Simulation summary

crystal & space group & case & method & remark & result \\
\hline
MgY2Ga2 & P4/mbm & neutral Mg vacancy, 30-atom cell, from the pure elements & PBEsol & - & E$_f$ 2.1 eV \\
BaSrPdAl & R3m & - & PBEsol & - & V/N 35 Å3/atom \\
Pd$_8$In$_2$Bi & P4/mmm & neutral In vacancy defect (Vac$_\text{In}$), 33-atom simulation cell & HSEsol & - & density of states within about 0.4 eV of the Fermi energy 0.408 states/eV per atom \\
(1 0 0)-oriented CaPdBN surface & P4/nmm & 5.6-Å-thick slab & SCAN+rVV10 & doubtful & vacuum work function 3.5 eV \\
Mn$_2$GeI$_6$ & - & atomically thin sheet & HSE06 & - & theoretical largest eigenvalue gap in the neighborhood of the Fermi level 3.770 eV; theoretical energy gap between occupied and unoccupied states 3.770 eV; maximum atom-resolved spin moment 4.706 Bohr magnetons \\
(1 1 0)-oriented TiRu$_5$Al$_4$ surface & P4/mmm & 8.5-Å-thick slab & HSE06 & - & density of states within about 0.2 eV of the Fermi energy 0.509 states/eV per atom \\
Ba$_3$FeSn$_2$O$_9$ & P-3m1 & - & PBEsol+DMFT & - & maximum long-time d-shell magnetic moment in the paramagnetic phase 3.901 Bohr magnetons; largest instantaneous d-shell moment m$_{inst}$ 4.043 Bohr magnetons \\
Hf$_2$InTe$_4$ & P2/m & neutral In-on-Hf antisite defect (In$_\text{Hf}$) (site 2 of 2), 28 atoms per supercell, pure elements as reference & r2SCAN & - & E$_f$ 1.3 eV \\
HfZrAg & P4/nmm & neutral Hf vacancy, 24-atom cell, from the pure elements & MS1 & doubtful: it includes the strain energy of another functional's geometry & E$_f$ 2.8 eV \\
MoSiGe & P3$_2$12 & - & HSE06 & - & theoretical VBM–CBM gap 0.5 eV \\
TlZnCl$_3$ & Cc & neutral Cl vacancy defect (Vac$_\text{Cl}$) (site 3 of 3), 30 atoms per supercell, pure elements as reference & HSE06 & - & E$_f$ 3.7 eV \\
HfSe$_2$ & C2/m & - & PET-OMat-S+D3(BJ) (machine-learned potential) & - & modulus of rigidity (Hill average) 15.81 GPa; polycrystalline Young's modulus (Hill) 40.85 GPa; ν$_{VRH}$ 0.291 \\